Computed values

We ran mBEEF on a neutral F interstitial in CsZnInCl6 [P312] (27-atom cell, from the pure elements) (remark: doubtful: it includes the strain energy of another functional's geometry) and found that its formation enthalpy is -1.1 eV.
When a neutral Mn vacancy in MnCO3 [P2/c] (40-atom cell) is calculated with PBEsol+U (remark: not the ground state), the total spin magnetic moment of the cell is 33 μ_B and the largest local magnetic moment (spin contribution) is 4.650 μ_B.
We ran PET-OMat-S (machine-learned potential) on Cs4CrSeS3 [Cm, No. 8] and found that its Hill shear modulus is 5.37 GPa, its polycrystalline Young's modulus (Hill) is 14.09 GPa, its frequency of the highest optical mode at Γ in the computed cell is 383.3 1/cm, its mixing enthalpy with respect to I-42m Cs4CrSe4 and I-42m Cs4CrS4 is -0.051 meV per atom, its Poisson's ratio (Voigt–Reuss–Hill average) is 0.313 and its polycrystalline P-wave velocity is 2.355 km s⁻¹.
We ran rVV10 on the neutral hydrogen interstitial in VMo2NbS8 [Cm, No. 8] (24-atom cell) and found that its mean density of states in a window of roughly ±0.4 eV centred on E_F is 0.451 states/eV per atom.
When a neutral Nb vacancy (site 5 of 5) in Nb12Al3Sn [Pmmm] (32-atom cell) is calculated with PBEsol, the mean density of states in a window of roughly ±0.4 eV centred on E_F is 1.091 states/eV per atom.
We ran LDA on Ge substituting for P (site 4 of 8) in Ga5Al3P8 [Cm] (1 in 16) (remark: doubtful: it includes the strain energy of another functional's geometry) and found that its substitution energy E_sub is 1.8 eV.
We ran PBEsol on Al3Sb2As [Cmcm, No. 63] and found that its K_0 is 71 GPa.
We ran HSE06 on the (010) surface of Pb2SeTe [C2/m, No. 12] (17.8 Å film) and found that its surface energy is 0.2 J/m^2.